Computed values

According to hybrid DFT (HSE06), a Ge atom occupying a Ga lattice site (site 6 of 7) in monoclinic ordered In0.125Ga0.875P0.625As0.375 (Cm) (Ge doping level: 14.3%) has a calculated widest gap near the Fermi level of 0.402 eV and a calculated gap between filled and empty levels of 0.000 eV.